Computed values

hafnium zirconate [Pc, no. 7], Sr-C pair (SrHf–CO), polar orthorhombic phase, alternating Hf/Zr (001) layers, charge state -1, S = 1/2, O site coordinated by 2 Hf and 1 Zr (average distance 2.11 Å), approximately C1 symmetry
functional: PBEsol on HSE06 geometries
net spin on all the C atoms: 0.64 electrons
net spin on all the Hf atoms: 0.05 electrons
net spin on all the O atoms: 0.27 electrons
net spin on all the Sr atoms: 0.01 electrons
net spin on all the Zr atoms: 0.03 electrons

bare Mo(110) surface, C atom (bonded to 2 H, O and C; one of 3 alike) of intact adsorbed (3-aminopropyl)triethoxysilane, surface coverage 0.65 nm⁻²
functional: RPBE ΔSCF on r2SCAN+rVV10 geometries
remark: its lab check passed, but had no case like this
core-level C 1s binding energy (from the Fermi level, calibrated to one measured line): 286.53 eV

single Ti atom adsorbed at an A-type, square-microfaceted step of Ir(111)
functional: DFT-PBEsol
energy at the step's foot relative to the terrace: -1.214 eV

abstraction reaction Hf(CH<sub>3</sub>O)<sub>4</sub> + Br → Hf(CH<sub>3</sub>O)<sub>3</sub>(HCHO) + HBr in the gas phase
functional: PBE0-D3(BJ)//ωB97X-D3(BJ)
remark: the same calculation in ωB97M-V missed its lab check on transition metals' reaction enthalpies
reaction enthalpy at 298 K: 20.4 kJ/mol

diamond cubic elemental silicon [Fd-3m, no. 227], Si-Sb pair (Si<sub>i</sub>–Sb<sub>Si</sub>), N↑ − N↓ equivalent to 1 μB at q = 0 and 0 μB at q = -1
functional: HISS
remark: it has rearranged away from the named sites; such values missed their lab check
vertical emission energy if radiative (electron capture at charge 0): 0.31 eV
vertical photoionization energy (electron release from charge -1): 0.40 eV
vertical emission energy if radiative (hole capture at charge -1): 1.01 eV
vertical photoionization energy (hole release from charge 0): 1.11 eV

initially bare tetragonal SrTiO3(001), TiO2-ended, after replacing 7.4 O per nm² by S, cell area 1.21 nm²
functional: r2SCAN+rVV10
remark: a rebuilt layer, which a real surface needn't reach
mean Bader charge before the modification (surface Ti bonded to 1 S of the added atoms): 2.31 e
mean Bader charge after the modification (surface Ti bonded to 1 S of the added atoms): 2.24 e
mean length of the intact back bonds to O before the modification (surface Ti bonded to 1 S of the added atoms): 1.931 Å
mean length of the intact back bonds to O after the modification (surface Ti bonded to 1 S of the added atoms): 1.921 Å

Al<sub>2</sub>O<sub>3</sub> (amorphous, 7.2 surface OH per nm²), C atom (bonded to 3 H and N; one of 10 alike) of intact adsorbed Ta(NMe2)5, surface coverage 0.45 nm⁻²
functional: r2SCAN ΔSCF on r2SCAN+rVV10 geometries
remark: not checked against measurements; one small patch, and a learned potential made the glass; the surface is metastable, as it has a lower form; partly dissociated, with a bond stretched by over 18%; at best metastable, as a reacted form is lower; a bond of the surface opens
core-level C 1s binding-energy shift (relative to C bonded to 3 H and N in gaseous Ta(NMe2)5): -0.37 eV
initial-state part of the C 1s shift (relative to C bonded to 3 H and N in gaseous Ta(NMe2)5): 0.33 eV
final-state (screening) part of the C 1s shift (relative to C bonded to 3 H and N in gaseous Ta(NMe2)5): -0.70 eV

single Zr adatom on the Ru(10-10) surface
functional: transition-state theory on r2SCAN+rVV10 with PBEsol's prefactor
remark: this method missed its lab check on barriers; the slab's magnetism may be an artefact
rate per path of hopping in the second easiest direction (25 °C): 2.2e-10 s⁻¹
rate per path of hopping in the second easiest direction (100 °C): 4.7e-06 s⁻¹
rate per path of hopping in the second easiest direction (250 °C): 0.41 s⁻¹
rate per path of hopping in the second easiest direction (400 °C): 220 s⁻¹

Ir(EtCp)(CO)2 + NH<sub>2</sub> → Ir(cyclo[C(CHCH<sub>3</sub>)CHCHCHCH])(CO)<sub>2</sub> + NH<sub>3</sub> (gas-phase abstraction)
functional: ωB97X-D3(BJ)
reaction entropy at 298 K and 1 bar: 13.6 J/(mol K)
zero-point contribution to the reaction enthalpy: 2.3 kJ/mol

amorphous 2:1:1 indium-gallium-zinc oxide, Zn atom (neighbours O at 1.90, 1.92, 2.04 and 2.20 Å; nearest metal Zn at 2.90 Å; 3.39 Å from the defect) at an O vacancy (charge +2; the missing O was bonded to 1 In, 2 Ga and 1 Zn; nearest metals Ga at 2.1 Å, Ga at 2.3 Å, In at 2.7 Å, Ga at 3.0 Å and Zn at 3.0 Å)
functional: DFT-r2SCAN
remark: such values missed their lab check; a learned potential made the glass; includes a lasting rearrangement of the glass
quadrupole coupling C_Q of ⁶⁷Zn: -36.2 MHz
field-gradient asymmetry η: 0.33

initially bare 4H-SiC(11-20) after adsorption of 14.9 HF per nm², cell area 1.07 nm²
functional: r2SCAN+rVV10
remark: a rebuilt layer, which a real surface needn't reach
number of broken back bonds in the cell: 14

the aqueous cleavage of the Si-N bond of Si(NHSiH3)(NH2)2-NHSiH3 (a cluster model of silicon nitride) by H2F3⁻, 3 further explicit waters, etchant at 1 mol/L, associative path
functional: PBE0-D3(BJ)/SMD//B3LYP-D4
remark: this method missed its lab check
Gibbs energy of the reactant complex relative to the separated reactants (25 °C): -1.2 kJ/mol
Gibbs energy of the first transition state relative to the separated reactants (Si-F forms, 25 °C): 29.5 kJ/mol
Gibbs energy of the first intermediate relative to the separated reactants (adduct, 25 °C): -33.9 kJ/mol
Gibbs energy of the second transition state relative to the separated reactants (2 H transfers, 25 °C): -23.0 kJ/mol
Gibbs energy of the second intermediate relative to the separated reactants (adduct, 25 °C): -48.8 kJ/mol
Gibbs energy of the third transition state relative to the separated reactants (Si-F forms, 25 °C): -2.3 kJ/mol